Q: What does r2SCAN meta-GGA give for HfZrO4 (C2/m) (C2/m order with 75% unlike pairs)?
A: The energy per atom referenced to the C2/m-ordered phase with 25% unlike pairs is -1.754 meV atom⁻¹.